DFT results

At the r²SCAN+rVV10 level, the band of the O-H stretch of hydrogen-bonded OH bonded to two Al (the lower in wavenumber of 2 such; one mode per cell) at the reacting site after the step O-H* + Hf(OMe)4 → O-Hf(OMe)3* + MeOH on hydroxylated α-Al₂O₃(0001) surface with 15.3 bridging OH groups per nm² (computational cell 1.4 nm² in area) (remark: such values missed their lab check in r2SCAN+rVV10; the product may have lower forms; rough for a hydrogen-bonded group) shows a Morse estimate of the anharmonic vibrational wave number of 3014 cm-1.
At the r²SCAN+rVV10 level, the band of the O-H stretch of weakly hydrogen-bonded OH bonded to Si (one mode per cell) at the reacting site after the step O-H* + SiMe2(NMe2)2 → O-SiMe2(NMe2)* + HNMe2 on α-cristobalite SiO2(101) with 4.9 single silanols per nm² (1.6 nm² cell) (remark: such values missed their lab check in r2SCAN+rVV10; the product may have lower forms; rough for a hydrogen-bonded group) shows a Morse estimate of the anharmonic vibrational wave number of 3505 cm-1.